When nitrogen replacing silicon (N_{Si}) in hexagonal MoSi2 is calculated with DD-RSH-CAM (remark: this charge state isn't settled), the nearest-neighbour N–Si distance, charge state -1 is 1.72 Å, the off-center distance of the N dopant, charge state -1 is 1.20 Å, the nearest-neighbour N–Si distance, charge state -3 is 1.72 Å, the off-center distance of the N dopant, charge state -3 is 1.80 Å, the nearest-neighbour N–Si distance, charge state -5 is 1.73 Å and the off-center distance of the N dopant, charge state -5 is 1.74 Å.